Relaxed structures from a DFT study of In on Si's site near the interface of amorphous SiO2 on amorphous InGaZnO4

They can include metastable forms and reference structures, such as a clean host or a free molecule. Learned potentials proposed many of the starting structures, and made any amorphous part.

A periodic cell (Ga20In21O150Si34Zn20, charge +1), relaxed in r2SCAN:
245
Lattice="11 0 0 0 11 0 0 0 26.3236" pbc="T T T"
Si 9.349 9.96 0.206
O 6.911 1.653 0.266
O 7.67 9.696 0.348
O 1.439 7.511 0.428
O 4.805 9.981 0.368
O 4.623 3.125 0.472
In 4.944 5.481 0.507
Zn 8.984 2.086 0.562
O 9.747 0.417 0.657
Zn 0.251 5.907 0.702
Ga 6.379 10.989 0.789
O 2.144 10.48 0.866
O 6.331 7.192 1.025
O 1.879 2.709 1.135
O 9.325 6.026 1.108
O 9.999 8.878 1.238
In 8.237 7.596 1.78
Ga 0.884 8.695 1.909
O 9.078 3.121 2.2
In 1.85 1.002 2.262
Zn 2.687 3.967 2.346
O 0.891 4.866 2.349
O 4.205 5.294 2.525
Zn 4.564 9.408 2.535
O 6.085 10.845 2.571
O 2.706 8.453 2.783
Ga 10.652 3.586 2.96
O 6.02 2.835 3.151
O 0.084 7.493 3.175
O 0.726 10.262 3.169
O 3.496 10.938 3.368
Zn 7.847 2.422 3.465
O 0.516 2.082 3.574
O 3.196 2.584 3.613
Zn 3.666 6.968 3.636
O 8.073 8.527 3.634
Ga 5.514 4.515 3.684
O 6.952 5.64 3.938
Zn 7.371 10.276 3.929
In 5.012 1.229 4.027
Zn 0.711 5.915 4.091
Ga 2.257 9.788 4.133
O 5.104 8.235 4.199
O 8.551 0.8 4.297
O 10.273 4.494 4.595
In 10.639 0.571 4.718
In 9.895 8.16 4.71
O 2.464 6.117 4.911
Zn 6.771 7.403 4.874
Ga 2.51 2.179 5.263
O 6.143 10.896 5.335
O 4.765 4.556 5.397
In 8.308 4.934 5.416
O 1.732 0.524 5.488
O 7.267 3.108 5.603
O 2.673 8.989 5.706
O 8.567 6.965 5.843
O 10.505 9.782 5.762
Zn 4.977 9.305 5.938
O 4.246 1.871 5.985
O 0.188 6.964 6.058
Ga 3.184 4.974 6.271
In 7.893 1.21 6.394
O 10.091 1.816 6.394
O 1.849 3.561 6.36
Zn 10.823 3.63 6.369
Ga 1.897 7.498 6.471
Ga 5.619 3.48 6.702
O 6.2 7.952 6.927
O 9.409 4.771 7.312
In 2.035 10.46 7.292
O 3.03 6.392 7.428
Ga 9.995 6.613 7.478
O 8.172 10.503 7.541
O 6.578 4.905 7.638
Zn 10.038 9.789 7.63
O 4.252 10.132 7.592
Ga 4.513 0.955 7.698
O 6.14 1.823 7.656
O 4.013 3.911 7.889
Ga 7.507 8.82 7.899
O 1.533 8.603 8.16
O 2.746 1.251 8.28
Zn 5.626 6.593 8.319
O 9.207 8.095 8.284
Zn 10.342 1.637 8.393
Ga 2.378 3.047 8.42
O 8.494 2.234 8.511
O 0.304 10.969 8.492
Ga 7.948 4.046 8.607
O 0.363 6.134 8.743
O 0.536 3.225 8.782
Ga 6.821 1.475 9.437
In 2.273 6.952 9.375
O 4.346 7.627 9.468
O 6.851 9.073 9.624
O 5.046 0.697 9.725
Ga 10.759 4.675 9.654
Zn 4.834 4.122 9.811
In 4.772 9.597 9.77
O 6.62 3.307 9.947
O 8.93 4.915 9.942
Zn 0.899 9.631 9.968
O 3.128 3.066 10.227
O 6.265 6.095 10.41
O 3.458 5.58 10.57
O 2.818 10.117 10.715
O 7.682 0.712 10.889
In 3.109 1.135 10.902
In 8.368 9.616 10.922
O 10.315 10.35 10.856
O 1.36 8.02 11.055
Ga 7.913 5.881 11.205
O 0.521 5.001 11.316
Ga 4.768 6.743 11.292
O 9.79 2.545 11.414
Zn 2.351 4.279 11.511
O 8.947 7.341 11.66
Ga 10.587 0.922 11.833
In 7.772 2.703 11.82
O 1.279 1.629 11.949
O 4.773 8.531 12.001
In 0.145 6.932 12.347
O 5.742 2.544 12.361
Zn 10.591 3.874 12.619
O 7.631 4.684 12.588
In 2.703 8.971 12.7
O 7.595 9.512 12.866
O 3.611 1.116 12.991
O 4.572 5.743 13.045
O 9.915 0.08 13.396
O 2.449 4.2 13.442
O 2.201 6.904 13.351
Si 5.099 1.54 13.499
Ga 5.759 9.21 13.506
Zn 8.52 7.912 13.564
O 5.94 0.159 13.655
O 10.291 5.533 13.671
O 10.413 8.426 13.68
O 1.37 10.207 13.715
Zn 7.915 0.239 13.795
In 5.958 4.262 13.865
Si 3.119 5.655 13.869
In 1.925 2.052 13.974
O 8.226 2.145 14.02
O 10.868 2.707 14.121
Si 10.845 9.921 14.129
O 6.62 7.721 14.326
O 4.088 9.255 14.468
O 5.047 2.571 14.725
Si 9.485 2.595 14.977
Si 9.789 5.506 15.212
O 8.653 6.69 15.366
O 9.125 4.074 15.54
O 6.384 5.292 15.524
O 3.44 5.688 15.45
Si 6.997 6.741 15.584
O 10.408 10.074 15.694
O 2.108 2.055 15.957
Si 4.065 9.715 16.047
O 9.76 1.599 16.212
O 0.02 5.784 16.199
O 5.419 10.57 16.267
O 7.929 10.821 16.374
O 2.775 10.574 16.456
Si 9.533 0.055 16.634
O 4.422 3.769 16.992
Si 3.612 5.145 16.977
O 6.638 7.452 16.978
O 4.182 8.454 17.03
Si 2.491 1.04 17.129
Si 6.553 0.214 17.2
O 6.325 1.811 17.313
O 2.12 4.967 17.592
Si 0.611 5.535 17.677
Si 5.251 7.538 17.825
Si 4.998 2.576 17.892
O 4.476 6.132 17.935
O 3.813 1.474 17.981
O 1.295 0.916 18.208
O 9.916 10.81 18.168
O 0.611 6.973 18.415
O 10.66 4.53 18.514
O 6.588 10.585 18.689
Si 10.948 0.709 19.054
O 5.742 8.151 19.243
O 10.169 2.091 19.343
O 5.442 3.188 19.331
O 2.623 8.219 19.578
Si 10.438 3.599 19.815
Si 1.252 7.386 19.825
Si 5.911 9.667 19.837
O 4.383 10.127 20.169
O 3.218 3.971 20.422
O 0.263 10.989 20.447
Si 4.814 3.943 20.605
O 0.247 8.354 20.641
O 9.197 4.135 20.726
O 1.589 6.074 20.706
O 0.744 3.59 20.759
O 5.28 5.493 20.768
Si 3.387 9.009 20.778
Si 1.933 4.57 21.176
O 6.728 9.717 21.22
Si 0.656 9.744 21.383
O 4.223 7.901 21.612
O 2.253 9.723 21.679
Si 5.142 6.619 21.923
O 5.182 3.134 21.95
Si 8.909 3.96 22.308
O 6.644 7.087 22.254
O 7.732 2.889 22.549
O 6.106 0.792 22.69
Si 6.758 10.312 22.749
O 2.212 4.614 22.778
O 10.88 9.861 22.775
Si 6.238 2.373 22.892
O 8.469 5.361 23.03
O 9.041 7.976 22.965
O 10.27 3.569 23.071
O 8.337 10.518 23.1
O 4.486 5.937 23.248
Si 7.901 6.872 23.211
Si 9.495 9.46 23.463
Si 3.034 5.508 23.85
O 6.061 9.404 23.878
O 2.163 6.822 24.255
O 5.842 2.745 24.421
Si 10.658 3.597 24.652
O 7.479 6.866 24.796
O 0.883 2.613 24.873
O 2.815 9.218 25.088
O 9.751 9.47 25.051
O 3.327 4.684 25.214
O 3.56 0.829 25.278
O 10.784 5.125 25.259
O 9.208 3.205 25.381
In 2.803 2.687 25.597
Si 2.568 7.693 25.557
In 5.99 8.303 25.584
In 8.547 5.23 25.712
Si 6.018 2.91 26.013
O 4.085 7.22 26.023
Si 3.275 10.463 26.021
O 6.714 4.377 26.301

A periodic cell (Ga20In21O150Si34Zn20, charge +1), relaxed in r2SCAN:
245
Lattice="11 0 0 0 11 0 0 0 26.3236" pbc="T T T"
Zn 10.027 2.124 0.249
O 6.634 4.349 0.18
Si 9.315 9.976 0.228
O 6.665 1.646 0.361
O 1.458 7.486 0.421
O 7.648 9.627 0.355
O 4.758 9.944 0.394
O 4.434 3.269 0.47
In 4.96 5.545 0.644
Zn 0.246 5.902 0.688
O 9.546 0.434 0.773
Ga 6.353 10.946 0.781
O 2.084 10.356 0.918
O 6.275 7.254 1.084
O 1.73 2.584 1.208
O 9.329 6.056 1.191
O 10.023 8.894 1.222
In 8.223 7.652 1.765
O 9.485 3.066 1.922
Ga 0.954 8.747 1.854
Zn 2.82 3.873 2.258
O 1.052 4.888 2.307
In 2.001 0.936 2.354
O 4.28 5.254 2.624
Zn 4.649 9.332 2.596
O 6.129 10.757 2.58
Zn 8.024 2.27 2.809
O 2.796 8.409 2.819
Ga 10.887 3.554 2.943
O 6.217 2.782 3.172
O 0.196 7.534 3.159
O 0.789 10.262 3.202
O 3.583 10.867 3.434
O 3.345 2.504 3.563
O 8.102 8.51 3.648
Ga 5.622 4.433 3.729
Zn 3.735 6.918 3.705
O 0.736 2.12 3.766
O 7.015 5.618 3.926
Zn 7.515 10.308 3.89
Zn 0.813 5.929 4.021
O 8.622 0.904 4.138
In 5.128 1.205 4.054
Ga 2.303 9.731 4.175
O 5.174 8.18 4.26
O 10.386 4.482 4.545
In 10.667 0.573 4.703
In 9.943 8.12 4.676
Zn 6.846 7.363 4.919
O 2.503 6.087 4.955
Ga 2.512 2.118 5.189
In 8.423 4.857 5.317
O 6.287 10.888 5.34
O 4.817 4.507 5.418
O 1.754 0.441 5.512
O 2.712 8.929 5.742
O 10.34 9.805 5.713
O 7.285 3.174 5.759
O 8.621 6.896 5.803
O 4.232 1.772 5.963
Zn 5.074 9.308 5.954
O 0.214 6.985 6.06
In 7.896 1.221 6.304
O 1.899 3.496 6.348
Ga 3.226 4.911 6.289
O 10.083 1.811 6.381
Zn 10.885 3.613 6.358
Ga 1.937 7.439 6.489
Ga 5.694 3.527 6.783
O 6.279 7.952 6.934
O 9.448 4.759 7.293
In 2.112 10.425 7.315
O 3.03 6.321 7.464
Ga 10.01 6.607 7.462
Zn 10.051 9.82 7.603
O 4.319 10.116 7.598
O 8.18 10.587 7.613
Ga 4.545 0.95 7.679
O 6.162 1.814 7.67
O 6.572 4.947 7.768
O 4.046 3.863 7.893
Ga 7.546 8.876 7.902
O 9.236 8.116 8.243
O 1.577 8.589 8.193
O 2.791 1.209 8.332
Zn 10.353 1.621 8.368
Ga 2.407 3.007 8.415
Zn 5.705 6.635 8.398
O 8.538 2.247 8.549
O 0.339 10.962 8.466
Ga 7.998 4.051 8.6
O 0.371 6.14 8.747
O 0.564 3.212 8.757
Ga 6.88 1.438 9.424
In 2.303 6.923 9.394
O 4.37 7.625 9.485
Ga 10.791 4.663 9.642
O 6.88 9.038 9.63
O 5.098 0.674 9.756
Zn 4.873 4.109 9.809
In 4.803 9.591 9.789
O 8.963 4.915 9.949
Zn 0.93 9.6 9.945
O 6.653 3.274 9.962
O 3.156 3.058 10.227
O 6.29 6.102 10.458
O 3.497 5.566 10.587
O 2.839 10.102 10.728
O 10.35 10.329 10.819
O 7.73 0.685 10.911
In 3.149 1.121 10.888
In 8.412 9.566 10.915
O 1.385 8.006 11.062
Ga 7.945 5.875 11.217
O 0.562 4.983 11.303
Ga 4.786 6.731 11.332
O 9.819 2.536 11.398
Zn 2.391 4.259 11.521
O 8.972 7.344 11.655
Ga 10.614 0.908 11.79
In 7.798 2.715 11.796
O 1.305 1.607 11.934
O 4.782 8.517 12.03
In 0.171 6.908 12.342
O 5.77 2.54 12.383
Zn 10.638 3.844 12.605
O 7.649 4.68 12.598
In 2.711 8.969 12.713
O 7.6 9.48 12.849
O 3.634 1.106 12.992
O 4.584 5.73 13.075
O 9.928 0.057 13.343
O 2.212 6.89 13.361
Si 5.119 1.526 13.509
O 2.459 4.184 13.454
Ga 5.765 9.199 13.531
O 10.27 5.507 13.627
Zn 8.534 7.897 13.576
O 5.958 0.142 13.656
Zn 7.931 0.24 13.66
O 10.431 8.407 13.661
O 1.374 10.205 13.735
In 5.983 4.253 13.877
Si 3.125 5.639 13.889
In 1.933 2.012 13.966
O 8.241 2.119 13.99
O 10.883 2.678 14.117
Si 10.839 9.907 14.112
O 6.641 7.733 14.368
O 4.091 9.253 14.491
O 5.074 2.557 14.736
Si 9.493 2.561 14.961
Si 9.79 5.472 15.174
O 8.666 6.663 15.364
O 9.122 4.044 15.511
O 6.385 5.289 15.538
O 3.435 5.679 15.473
Si 7.013 6.731 15.613
O 10.341 10.044 15.657
O 2.132 2.024 15.948
O 0.056 5.737 16.119
Si 4.066 9.708 16.073
O 9.745 1.56 16.194
O 5.39 10.606 16.288
O 7.894 10.803 16.45
O 2.757 10.537 16.492
Si 9.499 0.021 16.631
O 4.399 3.76 17.023
Si 3.603 5.146 17.004
O 6.666 7.422 17.022
O 4.221 8.447 17.05
Si 2.485 1.019 17.138
Si 6.521 0.22 17.249
O 6.308 1.82 17.372
O 2.106 4.992 17.617
Si 0.582 5.529 17.628
Si 4.97 2.572 17.937
Si 5.272 7.523 17.858
O 3.795 1.458 18.004
O 4.482 6.124 17.958
O 9.94 10.747 18.145
O 1.278 0.927 18.204
O 0.515 6.983 18.332
O 10.603 4.517 18.423
O 6.51 10.588 18.74
Si 10.92 0.7 19.024
O 10.087 2.064 19.238
O 5.738 8.136 19.285
O 5.375 3.177 19.389
O 2.53 8.175 19.554
Si 10.364 3.57 19.712
Si 1.122 7.394 19.759
Si 5.84 9.659 19.882
O 4.292 10.066 20.179
O 0.226 0.034 20.448
O 3.169 4.094 20.428
O 0.126 8.394 20.547
O 0.692 3.532 20.626
O 9.122 4.095 20.62
O 1.376 6.066 20.641
Si 4.755 3.957 20.651
O 5.327 5.473 20.827
Si 3.29 8.945 20.77
Si 1.798 4.581 21.104
Si 0.566 9.744 21.344
O 6.619 9.754 21.287
O 4.098 7.824 21.612
O 2.155 9.664 21.666
O 5.038 3.122 22.003
Si 5.032 6.568 21.986
Si 8.814 4.002 22.205
O 7.615 2.969 22.508
O 6.459 7.133 22.46
O 1.954 4.611 22.717
O 10.786 9.848 22.732
O 6.034 0.848 22.786
O 8.416 5.44 22.831
Si 6.687 10.37 22.806
Si 6.149 2.438 22.951
O 10.194 3.617 22.965
O 8.899 8.03 23.061
O 8.273 10.583 23.115
O 4.291 5.802 23.215
Si 7.816 6.862 23.265
Si 9.416 9.512 23.479
Si 2.812 5.447 23.805
O 6.014 9.482 23.967
O 2.068 6.844 24.201
O 5.788 2.857 24.481
Si 10.466 3.678 24.558
O 7.445 6.756 24.864
O 0.491 2.542 25.085
O 2.814 9.184 25.09
O 9.753 9.603 25.052
O 2.935 4.6 25.157
O 10.672 5.157 25.236
O 9.022 3.239 25.263
O 3.412 0.826 25.401
Si 2.547 7.647 25.515
In 2.547 2.652 25.619
In 5.957 8.27 25.579
In 8.465 5.157 25.902
O 4.07 7.122 25.934
Si 5.877 2.928 26.096
Si 3.232 10.403 26.07

A periodic cell (Ga20In21O150Si34Zn20, net moment 1 μB), relaxed in r2SCAN:
245
Lattice="11 0 0 0 11 0 0 0 26.3236" pbc="T T T"
O 6.564 4.342 0.1
Si 9.381 9.953 0.18
O 7.055 1.645 0.292
O 7.702 9.732 0.335
O 4.627 2.618 0.422
O 9.88 0.41 0.505
In 4.958 5.637 0.538
O 1.396 7.573 0.463
Zn 9.048 2.047 0.588
Ga 6.373 0.015 0.739
Zn 0.172 5.979 0.766
O 2.442 10.785 0.755
O 1.93 2.808 1.022
O 6.351 7.258 0.975
O 9.246 6.057 1.197
O 9.973 8.895 1.273
In 8.214 7.674 1.818
Ga 0.801 8.648 2
In 1.857 1.064 2.218
O 9.007 3.164 2.169
Zn 2.59 4.09 2.377
O 0.799 4.896 2.356
O 4.18 5.315 2.486
O 5.978 10.763 2.49
Zn 4.487 9.429 2.647
O 2.648 8.494 2.79
Ga 10.558 3.626 2.964
O 5.948 2.846 3.11
O 0.713 10.305 3.063
O 10.998 7.487 3.232
O 0.427 2.079 3.449
Zn 7.789 2.467 3.448
O 3.445 10.971 3.412
O 3.08 2.603 3.525
Ga 5.473 4.528 3.671
Zn 3.584 7.004 3.679
O 8.01 8.55 3.672
O 6.904 5.649 3.932
Zn 7.301 10.303 3.902
In 4.978 1.244 4.002
O 8.49 0.816 4.23
Zn 0.62 5.907 4.16
O 5.036 8.226 4.221
Ga 2.166 9.864 4.161
O 10.194 4.489 4.609
In 10.569 0.606 4.663
In 9.814 8.167 4.769
O 2.407 6.08 4.877
Zn 6.707 7.401 4.896
Ga 2.462 2.19 5.224
O 6.074 10.911 5.298
O 1.668 0.537 5.431
O 4.703 4.557 5.37
In 8.237 4.945 5.445
O 7.203 3.111 5.554
O 2.592 8.993 5.691
O 10.531 9.803 5.716
O 4.189 1.893 5.927
O 8.504 6.967 5.871
Zn 4.939 9.317 5.944
O 0.139 6.955 6.078
O 10.037 1.814 6.346
O 1.791 3.563 6.315
Ga 3.125 4.977 6.26
In 7.86 1.231 6.367
Zn 10.765 3.618 6.391
Ga 1.829 7.531 6.516
Ga 5.562 3.487 6.681
O 6.148 7.955 6.935
O 9.363 4.774 7.316
In 1.956 10.472 7.274
O 2.967 6.39 7.415
O 8.145 10.469 7.418
Ga 9.962 6.603 7.513
O 6.074 1.829 7.613
O 6.55 4.91 7.591
Zn 10.008 9.799 7.597
O 4.184 10.139 7.575
Ga 4.451 0.96 7.662
O 3.957 3.912 7.864
Ga 7.478 8.817 7.878
O 2.687 1.266 8.199
O 1.502 8.595 8.156
Zn 5.623 6.596 8.337
O 9.179 8.106 8.277
Zn 10.284 1.622 8.381
Ga 2.322 3.044 8.404
O 8.424 2.227 8.462
O 0.261 10.963 8.469
Ga 7.902 4.043 8.6
O 0.481 3.227 8.745
O 0.331 6.125 8.765
Ga 6.749 1.508 9.411
In 2.25 6.953 9.386
O 4.319 7.627 9.463
O 6.823 9.127 9.592
O 4.978 0.72 9.689
Ga 10.73 4.659 9.672
In 4.732 9.609 9.741
Zn 4.768 4.102 9.804
O 6.559 3.34 9.911
O 8.901 4.891 9.934
Zn 0.87 9.653 9.994
O 3.063 3.051 10.204
O 6.289 6.151 10.397
O 3.464 5.56 10.565
O 2.803 10.127 10.716
O 7.625 0.744 10.834
In 3.097 1.14 10.945
In 8.325 9.714 10.894
O 10.286 10.377 10.884
O 1.36 8.01 11.063
Ga 7.915 5.866 11.216
O 0.504 4.988 11.324
Ga 4.773 6.74 11.285
O 9.762 2.547 11.435
Zn 2.329 4.272 11.515
O 8.983 7.288 11.675
In 7.734 2.676 11.811
Ga 10.572 0.934 11.866
O 1.267 1.642 11.977
O 4.769 8.53 11.985
O 5.707 2.539 12.332
In 0.134 6.926 12.352
Zn 10.554 3.877 12.639
O 7.624 4.659 12.584
In 2.702 8.954 12.689
O 7.601 9.523 12.834
O 3.598 1.122 13.02
O 4.586 5.742 13.038
O 9.928 0.091 13.445
O 2.469 4.192 13.442
O 2.209 6.893 13.356
Si 5.1 1.551 13.502
Zn 8.531 7.927 13.528
Ga 5.776 9.216 13.475
O 5.938 0.161 13.629
O 10.338 5.53 13.725
O 10.423 8.426 13.699
O 1.388 10.195 13.714
Zn 7.913 0.229 13.839
In 5.956 4.229 13.878
Si 3.136 5.65 13.859
In 1.924 2.064 14.004
O 8.226 2.146 14.04
O 10.871 2.714 14.144
Si 10.864 9.92 14.138
O 6.646 7.736 14.316
O 4.103 9.235 14.454
O 5.064 2.543 14.751
Si 9.485 2.597 14.991
Si 9.803 5.506 15.252
O 3.453 5.674 15.445
O 8.671 6.69 15.389
O 6.39 5.304 15.509
O 9.13 4.074 15.568
Si 7.015 6.746 15.564
O 10.469 10.077 15.719
O 2.07 2.049 15.998
Si 4.088 9.709 16.021
O 9.77 1.607 16.235
O 5.447 10.56 16.233
O 0.007 5.765 16.287
O 7.963 10.809 16.33
O 2.806 10.577 16.436
Si 9.566 0.056 16.627
O 4.473 3.765 16.992
Si 3.646 5.126 16.963
O 6.649 7.457 16.962
O 4.196 8.464 17.03
Si 2.508 1.025 17.138
Si 6.585 0.199 17.156
O 6.361 1.792 17.305
O 2.164 4.904 17.59
Si 0.656 5.46 17.726
Si 5.265 7.533 17.804
Si 5.035 2.56 17.877
O 4.484 6.133 17.922
O 3.839 1.469 17.976
O 9.916 10.805 18.171
O 1.344 0.836 18.252
O 0.691 6.862 18.528
O 10.749 4.426 18.577
O 6.632 10.551 18.635
Si 10.989 0.621 19.083
O 5.764 8.128 19.229
O 5.491 3.169 19.32
O 10.266 2.011 19.464
O 2.702 8.182 19.61
Si 5.969 9.648 19.794
Si 10.538 3.527 19.899
Si 1.389 7.276 19.908
O 4.454 10.125 20.168
O 0.264 10.815 20.439
O 3.302 3.746 20.583
Si 4.902 3.883 20.631
O 9.307 4.079 20.81
O 5.204 5.477 20.759
O 1.832 5.981 20.775
O 0.375 8.191 20.771
Si 3.465 9.008 20.788
O 0.823 3.554 20.87
O 6.839 9.711 21.142
Si 2.059 4.469 21.293
Si 0.728 9.638 21.425
O 4.309 7.922 21.637
O 2.328 9.718 21.688
Si 5.183 6.605 21.919
O 5.451 3.153 21.955
O 6.721 6.986 22.178
Si 9.032 3.896 22.392
O 7.952 2.728 22.627
O 6.213 0.743 22.701
Si 6.864 10.259 22.683
O 10.963 9.753 22.825
Si 6.418 2.314 22.923
O 2.334 4.541 22.909
O 9.084 7.875 22.973
O 8.475 5.268 23.068
O 8.438 10.441 23.063
O 10.405 3.598 23.193
Si 7.924 6.788 23.209
O 4.55 5.979 23.289
Si 9.555 9.354 23.47
O 6.159 9.279 23.73
Si 3.14 5.508 23.943
O 6.007 2.726 24.435
O 2.196 6.764 24.354
O 3.391 0.812 24.746
Si 10.636 3.734 24.799
O 7.432 6.806 24.776
O 2.722 9.25 25.052
O 9.759 9.338 25.062
O 0.865 2.769 25.198
O 3.524 4.681 25.302
O 10.715 5.269 25.325
In 2.936 2.634 25.484
O 9.18 3.293 25.459
In 6.019 8.37 25.528
Si 2.536 7.752 25.601
In 8.426 5.239 25.849
Si 3.337 10.587 25.76
Si 6.042 2.816 26.049
O 4.064 7.348 26.078
O 4.916 10.156 26.273

A periodic cell (Ga20In21O150Si34Zn20, charge +1), relaxed in r2SCAN:
245
Lattice="11 0 0 0 11 0 0 0 26.3236" pbc="T T T"
O 6.572 4.347 0.084
Si 9.383 9.909 0.182
O 7.07 1.67 0.323
O 7.707 9.732 0.323
O 4.62 2.644 0.397
O 9.912 0.356 0.524
Zn 9.119 2.017 0.465
In 4.948 5.635 0.52
O 1.38 7.572 0.48
Ga 6.412 0.022 0.723
Zn 0.195 5.918 0.709
O 6.388 7.208 0.935
O 2.732 10.756 0.882
O 1.864 2.781 1.097
O 9.272 5.987 1.173
O 9.942 8.843 1.288
In 8.217 7.57 1.846
Ga 0.752 8.605 2.022
O 9.101 3.073 2.112
Zn 4.076 9.768 2.102
In 1.843 1.088 2.241
Zn 2.632 4.042 2.342
O 0.835 4.903 2.358
O 5.844 10.751 2.435
O 4.19 5.316 2.492
O 2.648 8.515 2.797
Ga 10.614 3.6 2.938
O 0.706 10.3 3.044
O 5.976 2.825 3.124
Zn 7.807 2.362 3.283
O 10.98 7.47 3.272
O 3.366 0.033 3.488
O 0.477 2.09 3.564
O 3.145 2.66 3.615
Ga 5.461 4.504 3.677
Zn 3.634 7.049 3.675
O 7.974 8.499 3.676
Zn 7.163 10.216 3.834
O 6.918 5.612 3.927
In 4.959 1.25 4.029
Zn 0.642 5.883 4.147
O 8.433 0.742 4.18
Ga 2.138 9.86 4.19
O 5.075 8.069 4.447
O 10.213 4.46 4.592
In 10.525 0.579 4.652
In 9.769 8.133 4.788
O 2.407 6.125 4.901
Zn 6.714 7.314 4.998
Ga 2.437 2.162 5.239
O 6.051 10.88 5.297
O 4.718 4.551 5.391
In 8.262 4.857 5.415
O 1.62 0.52 5.491
O 7.169 3.082 5.606
O 2.581 8.984 5.711
O 10.503 9.779 5.698
O 8.448 6.9 5.851
O 4.168 1.853 5.978
Zn 4.904 9.271 5.979
O 0.101 6.938 6.096
In 7.796 1.169 6.32
O 9.974 1.792 6.339
O 1.791 3.548 6.349
Ga 3.131 4.968 6.254
Zn 10.769 3.584 6.38
Ga 1.821 7.488 6.487
Ga 5.562 3.472 6.71
O 6.189 7.935 7.015
O 9.365 4.748 7.311
In 1.974 10.449 7.303
O 2.945 6.366 7.428
O 8.155 10.466 7.451
O 6.084 1.793 7.645
O 6.538 4.886 7.648
Ga 9.989 6.554 7.564
Zn 10.021 9.771 7.579
O 4.206 10.111 7.602
Ga 4.456 0.939 7.693
O 3.96 3.889 7.877
Ga 7.501 8.821 7.945
O 1.484 8.578 8.169
O 2.694 1.228 8.272
O 9.2 8.078 8.267
Zn 10.256 1.593 8.361
Ga 2.319 3.023 8.4
Zn 5.665 6.57 8.397
O 8.432 2.217 8.512
O 0.248 10.948 8.478
Ga 7.906 4.026 8.618
O 0.473 3.18 8.756
O 0.347 6.077 8.795
Ga 6.769 1.481 9.434
In 2.262 6.933 9.387
O 4.33 7.613 9.475
O 4.998 0.693 9.727
Ga 10.738 4.606 9.699
O 6.851 9.123 9.654
Zn 4.771 4.08 9.798
In 4.75 9.588 9.792
O 6.564 3.311 9.949
O 8.91 4.896 9.94
Zn 0.867 9.616 9.985
O 3.062 3.047 10.209
O 6.299 6.149 10.419
O 3.475 5.551 10.575
O 2.795 10.105 10.724
O 7.645 0.73 10.88
In 3.077 1.124 10.919
O 10.306 10.364 10.887
In 8.352 9.675 10.969
O 1.36 7.996 11.063
Ga 7.929 5.873 11.225
O 0.514 4.971 11.341
Ga 4.777 6.727 11.306
O 9.78 2.547 11.438
Zn 2.345 4.263 11.527
O 8.974 7.32 11.686
In 7.758 2.679 11.833
Ga 10.582 0.927 11.871
O 1.27 1.638 11.981
O 4.778 8.527 11.996
O 5.728 2.55 12.371
In 0.145 6.921 12.361
O 7.639 4.665 12.593
Zn 10.578 3.868 12.656
In 2.704 8.956 12.704
O 7.614 9.517 12.91
O 3.604 1.111 12.999
O 4.59 5.733 13.046
O 9.919 0.081 13.436
O 2.216 6.889 13.359
Si 5.094 1.531 13.502
O 2.47 4.187 13.454
Ga 5.774 9.199 13.503
O 5.941 0.155 13.642
Zn 8.541 7.907 13.575
O 10.323 5.529 13.709
O 10.434 8.424 13.704
O 1.386 10.207 13.716
Zn 7.913 0.229 13.917
In 5.968 4.243 13.879
Si 3.139 5.644 13.872
In 1.932 2.046 14.005
O 8.231 2.152 14.057
Si 10.864 9.921 14.145
O 10.876 2.704 14.15
O 6.628 7.693 14.316
O 4.102 9.23 14.463
O 5.046 2.552 14.736
Si 9.494 2.603 15.009
Si 9.816 5.513 15.248
O 8.674 6.692 15.381
O 6.414 5.273 15.531
O 3.478 5.671 15.451
O 9.151 4.082 15.579
Si 7.016 6.727 15.58
O 10.462 10.082 15.72
O 2.093 2.035 15.994
Si 4.09 9.697 16.037
O 9.78 1.61 16.245
O 0.041 5.799 16.245
O 5.449 10.554 16.233
O 7.962 10.826 16.312
O 2.806 10.561 16.446
Si 9.566 0.06 16.64
O 4.471 3.751 16.997
Si 3.654 5.121 16.973
O 6.657 7.444 16.971
O 4.21 8.448 17.033
Si 2.508 1.01 17.147
Si 6.583 0.197 17.161
O 6.35 1.789 17.312
O 2.166 4.917 17.581
Si 0.665 5.496 17.7
Si 5.274 7.523 17.821
Si 5.027 2.553 17.902
O 4.5 6.119 17.933
O 3.835 1.457 17.988
O 1.331 0.827 18.241
O 9.905 10.81 18.182
O 10.729 4.466 18.519
O 0.7 6.903 18.488
O 6.649 10.536 18.629
Si 10.977 0.645 19.086
O 5.774 8.124 19.239
O 5.473 3.163 19.343
O 10.265 2.05 19.415
O 2.702 8.23 19.581
Si 10.512 3.573 19.844
Si 5.989 9.644 19.801
Si 1.384 7.328 19.873
O 4.479 10.133 20.177
O 3.262 3.783 20.55
O 0.25 10.876 20.462
Si 4.862 3.88 20.648
O 9.249 4.113 20.714
O 1.822 6.037 20.745
O 0.366 8.248 20.724
O 0.784 3.63 20.829
O 5.198 5.465 20.794
Si 3.462 9.03 20.778
O 6.872 9.713 21.138
Si 2.031 4.524 21.266
Si 0.724 9.676 21.418
O 4.275 7.919 21.628
O 2.326 9.749 21.672
Si 5.165 6.618 21.928
O 5.354 3.121 21.979
O 6.698 7.032 22.164
Si 8.97 3.917 22.294
O 7.895 2.745 22.52
O 6.203 0.729 22.694
Si 6.873 10.256 22.682
O 10.969 9.758 22.826
Si 6.387 2.305 22.898
O 2.319 4.608 22.878
O 9.088 7.882 22.939
O 8.42 5.276 22.994
O 10.348 3.637 23.079
O 8.44 10.444 23.095
Si 7.918 6.803 23.166
O 4.551 6.011 23.319
Si 9.562 9.349 23.468
O 6.157 9.269 23.716
Si 3.126 5.534 23.942
O 6.052 2.707 24.43
O 2.197 6.799 24.369
Si 10.643 3.71 24.674
O 7.464 6.804 24.747
O 3.344 0.863 24.78
O 0.865 2.736 24.963
O 2.679 9.286 25.09
O 9.768 9.297 25.065
O 3.494 4.71 25.312
O 10.722 5.233 25.267
O 9.187 3.267 25.363
In 6.077 8.345 25.509
In 2.833 2.675 25.566
Si 2.53 7.771 25.623
Si 3.397 10.601 25.721
In 8.443 5.214 25.794
Si 6.047 2.823 26.036
O 4.054 7.396 26.131
O 4.979 10.156 26.189
